DFT results

Compound & Symmetry & Case & Functional & Theoretical band gap [eV] \\
\hline
LaRhPb$_3$ & No. 107 & - & DFT-HSE06 & 0.0 \\
Rb5AuI4 & I4/mmm & +1.5% biaxial strain in the (001) plane, other dimensions held & DFT-HSE06 & 3.5 \\
BaSrZn$_4$ & No. 191 & - & DFT-HSE06 & 0.0 \\
Ca$_2$WSe$_5$ & No. 5 & - & HISS & 1.4 \\
AlVO$_4$ (aluminum orthovanadate) & No. 216 & - & GW (G0W0 from HSE06) & 7.0 \\
ScMnCuPt & No. 216 & - & MS2 & 0.0 \\
RbKS$_5$ & No. 8 & on the lattice of RbKSe5 & EV93 & 1.5 \\
Rb$_2$Li$_2$CaZnSe$_4$ & No. 21 & - & PBE0 & 3.7 \\
TiSn$_3$S$_5$Se$_3$ & No. 160 & - & HSE12s & 1.1 \\
HfNiCu & No. 107 & - & DFT-PBEsol & 0.0 \\
Mg$_2$Zn$_3$Te$_5$ & No. 44 & - & RS-DDH & 2.6 \\
LiC$_2$O$_2$ & No. 12 & +2% biaxial strain in the (010) plane & HISS & 4.2 \\
Sc$_2$InGa$_3$N$_6$ & No. 164 & - & GAM & 1.4 \\
ScYS$_3$ & No. 161 & - & BLYP & 2.0 \\
CsCl$_2$ & No. 139 & -1.5% uniaxial strain along [100] & DFT-HSE06 & 3.4 \\
Sr$_2$OsGa & No. 160 & - & DFT-HSE06 & 0.0 \\